First-principles data

When a neutral P vacancy (site 1 of 2) in ordered Ga0.6Al0.4P0.6Sb0.4 (Cm, monoclinic) (30-atom host supercell, chemical potentials taken from the elemental phases) is calculated with r2SCAN+D3(BJ)+SOC (remark: doubtful: it includes the strain energy of another functional's geometry), the formation energy is 3.97 eV.

When half-Heusler MnRhSb is calculated with LAK, the net magnetic moment is 1.22 μB/atom. Measurements on it find a saturation moment per atom of 1.21 μB (C1_b half-Heusler).

We ran HSEsol on a neutral Si vacancy (site 2 of 6) in Si5C (P-4m2, tetragonal) (supercell of 48 atoms) (remark: doubtful) and found that its density of states within about 0.4 eV of the Fermi level is 0.093 states/eV per atom.

We ran DFT-LDA on the (101) surface of NiAlNO (P4/nmm) (12.5 Å film) and found that its calculated band gap is 0.00 eV.

When CdHg2Se3 (Cmc21) is calculated with HSE, the calculated band gap is 0.46 eV.

We ran r²SCAN on a neutral Ge vacancy (site 1 of 2) in ordered Sn0.25Ge0.75O2 (P2/m, monoclinic) (supercell of 48 atoms) and found that its mean outward shift of the defect site's first shell of neighbours is 0.105 Å and its largest shift of a host atom is 0.210 Å.

When ordered Cs0.5Rb0.5PbBi (Imm2, orthorhombic) is calculated with GGA-PBEsol, the volume is 38.5 Å³/atom.

When LaRhAsO(100) (P4/nmm, tetragonal) (4.1 Å thick film) is calculated with PBEsol+DMFT, the largest lasting moment of a d shell in the paramagnet is 0.151 μB, the largest instantaneous moment of a d shell is 1.206 μB and the mass enhancement of the quasiparticles is 1.099.

We ran HSEsol on Mn5FeGeGa (Amm2, orthorhombic) and found that its density of states within about 0.4 eV of the Fermi level is 0.355 states/eV per atom, its spin polarisation near the Fermi level is -14.19 % and its largest spin moment on one atom is 3.487 μB.

We ran GGA-PBEsol on a neutral Al self-interstitial in In2Al4P5Sb (P3m1, trigonal) (supercell of 36 atoms) and found that its calculated gap between filled and empty levels is 0.000 eV.

When Ni substituting for Cd in zinc-blende CdTe (F-43m) (1 in 16) is calculated with DD-RSH-CAM, the net spin moment of the cell is 2 μB and the largest spin moment on one atom is 1.774 μB.

We ran HSE on a neutral Rh-on-Ga antisite defect in RhPdZnGa (P4mm, tetragonal) (32-atom host supercell, chemical potentials taken from the elemental phases) (remark: doubtful: it includes the strain energy of another functional's geometry) and found that its formation energy is 1.75 eV.

When TaAlB(001) (Cmcm, orthorhombic) (7.7 Å thick film) is calculated with HSE, the work function is 4.10 eV.

When a neutral Se vacancy (next to 3 Cd and 1 Zn) in MgCdZnSe3 (P3m1, trigonal) (supercell of 48 atoms) is calculated with r²SCAN, the mean outward shift of the defect site's first shell of neighbours is -0.321 Å and the largest shift of a host atom is 0.557 Å.

When Zr13Re2Te12 (Cm, monoclinic) (dopants far apart) is calculated with TM, the density of states within about 0.4 eV of the Fermi level is 0.595 states/eV per atom.

When a Fe substitutional on Ni in Sc2Ni (Fd-3m, cubic) (sublattice concentration 1/8) is calculated with PET-OMat-S+D3(BJ) (machine-learned potential), the substitution energy is 0.82 eV.

When 4Hc-TaSe2 (P63mc) is calculated with OFR2, the density of states within about 0.4 eV of the Fermi level is 0.666 states/eV per atom.

We ran GGA-PBEsol on Hg substituting for Ga (site 1 of 3) in Sr2Au3CuGa4 (C222) (1 in 12) and found that its density of states within about 0.4 eV of the Fermi level is 0.436 states/eV per atom.

When La8Al2Ge(100) (C2/m, monoclinic) (8.8 Å thick film) is calculated with rev-vdW-DF2 (remark: doubtful: it includes the strain energy of another functional's geometry), the surface energy is 1.09 J/m2.

We ran r²SCAN on TiNiCu2(010) (P2_1/m, monoclinic) (3.8 Å thick film) and found that its mean distance to the nearest neighbour is 2.294 Å, its distance between the film's outermost nuclei is 2.159 Å and its shortest distance between two atoms is 2.186 Å.

When Zr2Pt3Si4(110) (Cmce, orthorhombic) (7.6 Å thick film) is calculated with SevenNet-l3i5 (machine-learned potential), the surface energy is 1.25 J/m2.

We ran DFT-LDA on ordered Hg0.5Zn0.5Te(100) (Pmn2_1, orthorhombic) (8.9 Å thick film) (remark: doubtful: it includes the strain energy of another functional's geometry) and found that its surface energy is 0.31 J/m2.

We ran HSE on Ca4FeO5 (I4/m, tetragonal) and found that its largest spin moment on one atom is 3.683 μB.

We ran DFT-LDA on an Al substitutional on Si in Li2SiO3 (lithium metasilicate) (Cmc2_1, orthorhombic) (sublattice concentration 1/6) (remark: doubtful: it includes the strain energy of another functional's geometry) and found that its substitution energy is 2.71 eV.